Computed values

optB88-vdW//r2SCAN+rVV10 predicts that the reaction Hf(MeCp)2Me(OMe) → Hf(MeCp)2(OMe)* + Me* (Hf(MeCp)2Me(OMe) = methoxo(methyl)bis(methylcyclopentadienyl)hafnium) at a full inhibitor layer of butanal (bound by butanal → C4H7O* + ½ H2; 3.8 per nm²) on bare Ru(0001) slab (1.57 nm² cell) (remark: not checked against measurements; a product has no bond to the surface, and might desorb) has a reaction energy (from the separated reactants to the adsorbed products) of -0.09 eV.

optB88-vdW//rev-vdW-DF2 predicts that the reaction CH3OH* → CH3* + OH* on Mo(110) precovered with 7.1 F per nm² (1.12 nm² cell) (remark: not checked against measurements; the layer rearranges into a higher form than its reference, and a lower one may exist) has a reaction energy (each species adsorbed separately) of -1.10 eV.